Computed values

rev-vdW-DF2 predicts that ScCl [R3̄m] (remark: open d shells are described poorly without a U) has an average volume per atom of 23.0 Å3/atom.
r2SCAN+rVV10//rev-vdW-DF2 predicts that SiCl3CH3 adsorbed on Ni(111) (remark: the same calculation in rev-vdW-DF2 missed its lab check) has an adsorption energy E_ads (negative = bound) of -0.62 eV and a formation energy (gas-phase reference states: CH₄, SiH₄, HCl, H₂) of -3.11 eV.
DFT (LDA) gives polar o-ZrO₂ with 3.12% of the cations replaced by Ba and 1.56% of the O sites left vacant as compensation (uniform cation-plane-crossing switching path through Pbcm (oxygen crosses), (001) film, ε_biax = +3%, one quasirandom Zr₃₁BaO₆₃ cell) (remark: the same calculation in r2SCAN+rVV10 missed its lab check; real films switch at far lower fields) an intrinsic E_c from the steepest slope of the path (forward) of 13.4 MV/cm and an intrinsic E_c from the steepest slope of the path (backward) of 13.4 MV/cm.
ωB97M-V//r2SCAN+rVV10 predicts that NH2 adsorbed on GaN(0001), with NH2 on three in four of the top Ga atoms and NH3 on the rest (coverage 0.95 per nm², intact) (remark: not checked against measurements; the slab has an unscreened polarization field) has an adsorption energy (negative if bound) of -0.21 eV.
r2SCAN+rVV10//rev-vdW-DF2 gives the reaction Ru(C6H6)(chd)* → Ru(cyclo[CH2CHCHCHCHCH])(C6H6)* + H* on Ru(0001) precovered with 1.3 chd per nm² (1.59 nm² cell, chd: 1,3-cyclohexadiene) (remark: the same calculation in rev-vdW-DF2 missed its lab check on clean surfaces' barriers; the search may have missed a lower arrangement of the layer) a transition-state energy relative to the adsorbed reactant of 1.07 eV and a change in apparent activation energy relative to the clean surface, both measured from the gas phase of 0.35 eV.
RPBE//r2SCAN+rVV10 gives the removal of one surface atom as GeF2(g) on initially unpassivated, dimerized germanium (100) in the buckled p(2×2) structure, after taking up 6.3 HF per nm² by adsorption (A = 1.28 nm² per surface cell) (remark: not checked against measurements; a rebuilt layer, which a real surface needn't reach; an upper bound) an E_rem, lowest value among the sites found, any ligands sourced from the surface of 0.93 eV.
optB88-vdW//rev-vdW-DF2 predicts that SiH₃F adsorbed on Ti₅Si₃(0001) exposing both Si and Ti atoms (remark: the same calculation in rev-vdW-DF2 missed its lab check; the program warned about an electronic state) has an adsorption energy E_ads (negative = bound) of -2.42 eV and an E_form (ref. HF(g), SiH₄(g), H₂(g)) of -3.58 eV.
optB88-vdW//rev-vdW-DF2 gives WOI₂(ads) → WOI(ads) + I(ads) on Si-terminated tetragonal WSi₂(112) (remark: this method puts whole depositions too far uphill; the surface itself rearranges) an energy of reaction with all species adsorbed separately of -0.58 eV.
ωB97M-V//r2SCAN+rVV10 with a CCSD(T) cluster correction predicts that the reaction SiH4(g) + Cl* → SiH3* + HCl(g) (exchange with a surface group; the two bonds swap partners) at a surface Si atom on Cl-terminated Si(001)-(2×1) (lateral cell area of 2.36 nm²) (remark: not checked against measurements) has a ΔE_ads before reaction (negative if bound) of -0.13 eV.
CCSD(T)//ωB97X-D3(BJ) gives the gas-phase ion-pair formation e⁻ + MeOCH2CH2OMe → CH3OCH2CH2O⁺ (as loosely held pieces) + CH3⁻ + e⁻ (parent molecule: 1,2-dimethoxyethane) (remark: not checked against measurements) a 0 K thermochemical threshold energy of 9.03 eV.
rev-vdW-DF2 predicts that a 2-atom Ag cluster on monolayer 1T-HfS2 (lowest form found, unreacted with the surface) (remark: the same calculation in r2SCAN+rVV10 missed its lab check) has an energy gain per atom on clustering of isolated adatoms (positive if clustering is favorable) of 0.00 eV, a single-atom removal energy, referenced to an isolated adatom on the surface of -0.01 eV, an E_form per atom (vs. bulk metal) of 1.46 eV and a mean adsorption energy per atom relative to free atoms (positive = exothermic) of 1.31 eV.
ωB97M-V without VV10//ωB97X-D3(BJ) gives gaseous InClBr2 (name: dibromochloroindium) a permanent dipole moment (PDM) of 0.47 D.
scalar-relativistic Hartree-Fock predicts that an isolated pair of neutral Sc and Te atoms (lowest electronic state found, relative to the separate atoms) (remark: not checked against measurements) has an E_int at R = 2 Å of 2.739 eV and an E_int at R = 2.2 Å of -0.020 eV.
r2SCAN+rVV10 gives a top Hf atom (originally bonded to 6 F) carrying 1 CH3 (the surface has 1 F fewer) on non-crystalline HfF₄ (A = 1.39 nm² per surface cell) (remark: one site of one small amorphous model) an atoms-in-molecules (AIM) Bader charge of Hf of 2.75 e, a summed ligand Bader charge of -0.50 e, an outward displacement of the Hf atom of 0.03 Å, a length of the shortest bond between Hf and a surface atom of 2.06 Å and a number of surface atoms still bonded to the Hf atom of 4.
r2SCAN+rVV10 predicts that the reaction Zr-O + H2 → Zr-H + H-O of one molecule with one Zr-O bond in non-crystalline ZrO₂ (single representative site, initially r(Zr–O) = 2.02 Å, 7 O on the attacked Zr, 3 Zr on the leaving O, angles to the bond 107°/145°, transition state) (remark: a learned potential made the glass; other bonds change too; the attacked bond doesn't fully break) has an imaginary frequency (rest of the glass fixed) of 139 cm-1, a distance between the attacked Zr and the leaving O of 2.08 Å, a Zr–H distance (attacked atom to the molecule's attacking atom) of 2.51 Å, an internuclear distance r between the attacking and transferred H atoms of the molecule of 1.75 Å and an O···H distance (leaving atom to transferred atom) of 0.98 Å.
DFT-PBEsol predicts that Y,Ti-codoped m-HfO₂ (P21/c), 12.5% Y and 6.25% Ti per cation site, compensating V_O on 3.12% of O sites (fully relaxed Hf₂₆Y₄Ti₂O₆₂ supercell, one special quasi-random structure) (remark: not checked against measurements) has a ⟨ε_∞⟩ of 4.90.
r2SCAN + a Boltzmann size-effect model gives Ta₂Si [I4/mcm] (monocrystalline with (100) top facet, current flow along [001], zero surface specularity) (remark: not checked against measurements; its bulk resistivity comes from a calculation that missed its lab check) a 295 K resistivity of a 5 nm-thick film of 37.7 μΩ-cm, a 295 K resistivity of a 10 nm-thick film of 32.9 μΩ-cm and a 295 K resistivity of a 20 nm-thick film of 30.3 μΩ-cm.
harmonic transition-state theory on RPBE//rev-vdW-DF2 predicts that CCCHO(ads) → CHCC(ads) + O(ads) on the Rh(211) surface has a log10 k_fwd (s⁻¹) at 200 °C of 0.6, a log10 k_fwd (s⁻¹) at 300 °C of 2.7, a log10 k_fwd (s⁻¹) at 400 °C of 4.2 and a common logarithm of the rate constant of the back reaction in s⁻¹ per site, at 300 °C and unit coverages of -0.3.
r2SCAN+rVV10 predicts that Y-doped wurtzite Al₀.₆₇Sc₀.₃₃N with Y on 4.17% of cation sites (zero stress, single Al₃₀Sc₁₆Y₂N₄₈ SQS, lowest-energy unconstrained switching path found, 48 f.u. reversed) has a volume per cation site at the transition state of 23.65 Å^3, a c/a ratio in the transition-state geometry of 1.480 and a computed band-gap energy (at the transition state) of 2.78 eV.
r2SCAN with HSE06 band edges gives a P(O) center in cubic SrTiO₃ (remark: the host's gap is unsure; this method missed its lab check) a (3+/-) transition level above the valence band of 2.65 eV and a (3+/-) transition level below the conduction band of 0.68 eV.
DFT-HSE06 gives oxygen vacancy in amorphous indium–gallium–zinc oxide (In:Ga:Zn atomic ratio 3:2:1) (averaged over 4 O sites, each coordinated by 2 In, 1 Ga and 1 Zn) (remark: a learned potential made the glass; not checked against measurements; the RPA puts such levels lower in energy; some of its traps are shallow in r2SCAN, and may ionise in a larger cell) a CTL (+2/0) depth from the CBM, including any downhill hop at each charge of -0.67 eV and a (+2/0) level depth below E_C, both charge states fixed at one site of -0.27 eV.
ωB97M-V//PBE0-D3(BJ) predicts that the gas-phase reaction Si(SiCl3)(NMe2)3 → Si(NMe2)3 + SiCl3 has a bond dissociation energy at 298 K (as an enthalpy) of 360.5 kJ/mol, a Gibbs free energy of reaction at 298 K and 1 bar of 302 kJ/mol, a Gibbs free energy of reaction at 500 K and 1 bar of 259 kJ/mol and a Gibbs free energy of reaction at 700 K and 1 bar of 218 kJ/mol.
r2SCAN with half a core hole predicts that an O atom (neighbours In at 2.09 Å (which has 6 O), In at 2.09 Å (6 O), In at 2.16 Å (6 O)) in InGaZnO₄ (amorphous, low density, 5.53 g/cm³) (defect-free quenched configuration #3, spectral broadening 1 eV, measured ZnO peak used as the energy calibration standard) (remark: not checked against measurements; a learned potential made the glass) has an O K-edge absorption cross section at the 1st of 3 peaks of 1.48 Mb, a X-ray absorption cross-section σ at the 2nd of 3 O K-edge peaks of 0.97 Mb and an O K-edge absorption cross section at the 3rd of 3 peaks of 0.43 Mb.
r2SCAN+rVV10 predicts that the reaction Si-O + HCl → Si-Cl + H-O of one molecule with one Si-O bond in OSG network (SiCOH) of composition Si₂₇C₁₈O₄₅H₅₄ with 1.5 silicon atoms per CH3 group (at a single typical bond 1.62 Å long, where the attacked silicon has 4 Si–O bonds and the leaving oxygen has 2 O–Si bonds 145° apart, ahead of the molecule's arrival) (remark: the glass is a bond-switching model) has a Bader charge on the attacked Si atom of 3.27 e and a Bader charge of the leaving oxygen of -1.64 e.
DFT-r2SCAN gives HfO₂ (polar orthorhombic, Pca2_1) with Al on 6.25% of cation sites and O-site vacancies of which 1.56% of O sites are compensating and 1.56% uncompensated (fully relaxed Hf₃₀Al₂O₆₂ supercell, one special quasi-random structure) (remark: not checked against measurements) an average low-frequency dielectric constant at constant strain of 22.9, a ⟨ε_∞⟩ of 4.78, a static dielectric constant along the long a axis at fixed strain of 19.8, an ε_22^S (static) of 23.8 and a static dielectric tensor component ε_33 at fixed strain, with 3 along the polar axis c of 25.0.
binary-encounter-Bethe (BEB) theory on Hartree-Fock orbitals with an ωB97M-V threshold gives gaseous SnEt2Cl (name: chlorodiethyltin) (remark: not checked against measurements) a σ_max (total electron-impact ionization) of 18.3 Å² and an electron energy E_max at peak ionization cross section of 68 eV.
rev-vdW-DF2 gives dissociation of cyclic CH(SiI₂)CHCHCHCH* into (Cp)* + SiI₂* on Co/Si-terminated CoSi(100) (remark: not checked against measurements; a bond is so stretched that an adsorbate may be little more than its pieces) an energy of reaction with all species adsorbed separately of 0.10 eV.
r2SCAN+rVV10 gives Pd single atom on pristine InSe monolayer, free-standing (at its most stable site) a magnitude of z relative to the sheet midplane of 0.29 Å, a net Bader charge of Pd of -0.64 e, an atomic moment of palladium by Hirshfeld analysis of 0.00 μB, a net spin moment of 0 μB and a shortest Pd-In distance of 2.63 Å.
HSE06-D3(BJ)//r2SCAN+rVV10 gives the etch step CCl4(g) → CCl3 (near the surface, with no covalent bond to it) + Cl (on 1 Al), where the CCl3 is held as a cation (CCl4 breaking its C-Cl bond) on clean α-Al₂O₃(0001) (A = 1.37 nm² per surface cell) (remark: not checked against measurements) an adsorption energy of the reactant in the initial state, negative when bound of -0.84 eV.
harmonic transition-state theory on r2SCAN+rVV10//rev-vdW-DF2 predicts that H atom transfer from adsorbed AlHBr₂ to the Al-terminated Al₃Ta(110) surface, leaving AlBr₂* (remark: the same calculation in rev-vdW-DF2 missed its lab check on barriers) has a log10 k_fwd (s⁻¹) at 200 °C of 5.6, a log10 k_fwd (s⁻¹) at 300 °C of 7.1, a log10 k_fwd (s⁻¹) at 400 °C of 8.1 and a log10 of the reactive sticking probability at 300 °C of 0.0.
r2SCAN on r2SCAN+rVV10 geometries gives an O atom (bonded to C; O-C 1.14 Å) of intact adsorbed W(CO)6 on p(2×1)-O/Mo(110) (0.5 ML, threefold hollow) (surface coverage 0.89 nm⁻²) (remark: at best metastable, as a reacted form is lower) an atoms-in-molecules (AIM) charge on O in the ground state of -1.11 e, a Bader charge on core-ionised O, counting the hole's positive charge of -0.72 e and a Bader electrons gained by the adsorbate upon core-hole creation (overestimates the charge transfer) of 0.83.
DFT-r2SCAN gives an In atom (bonded to 6 O; to 5 O without the defect; 3.08 Å from the defect) at interstitial H (charge +1; as a hydroxyl; nearest metals In at 2.5 Å, In at 2.6 Å, Zn at 2.8 Å, In at 3.1 Å and Ga at 3.3 Å) in In-Ga-Zn oxide (amorphous, 10:1:1 metal atomic ratio) (remark: such values missed their lab check, which had only other elements; a learned potential made the glass; the sign means little, as η is near 1) a ¹¹⁵In NMR quadrupolar coupling parameter C_Q of 236 MHz and an electric-field-gradient (EFG) asymmetry η of 0.95.